{"compound": "adsorbed OH on the distorted bare c-TaN(100) surface", "system": "coverage 0.65 per nm², intact", "method": "rev-vdW-DF2", "remark": "the thin slab distorts; the surface is metastable, as it has a lower form", "shortest bond from adsorbate O to surface Ta [Å]": 1.95}